Simulation summary

| Crystal | Case | Method | Remark | Quadrupole coupling C_Q of ¹⁷O [MHz] |
|---|---|---|---|---|
| low-density non-crystalline InGaZnO₄ (mass density 5.53 g/cm³) | O atom (bonded to 1 Ga and 2 Zn; 2.62 Å from the defect) at interstitial H (charge -1; as H on metal; nearest metals Zn at 1.7 Å, Zn at 1.9 Å, Zn at 2.1 Å, Ga at 2.7 Å and Zn at 2.7 Å) | HSE06 on r²SCAN geometries | such values missed their lab check; a learned potential made the glass; usually not the lowest form at this charge | 5.25 |